Computed values

reduced-density amorphous InGaZnO₄ (ρ = 5.24 g cm⁻³), Ga atom (bonded to 4 O; 3.67 Å from the defect) at an O vacancy holding two H (charge 0; as two H on metals; the missing O was bonded to 2 Ga and 2 Zn; nearest metals Ga at 1.8 Å, Zn at 2.1 Å, Ga at 2.7 Å, Zn at 2.7 Å and Zn at 3.6 Å)
functional: r2SCAN
remark: such values missed their lab check; a learned potential made the glass; includes a lasting rearrangement of the glass
⁷¹Ga quadrupolar coupling constant C_Q: -9.3 MHz
η (EFG): 0.54